PET-OMAD-S+D3(BJ) (machine-learned potential) predicts that ordered Mg₀.₄Cd₀.₆S in R3̄m (biaxial ε∥ = +2%, (101̄0) plane) has a volume of 19 Å³ per atom.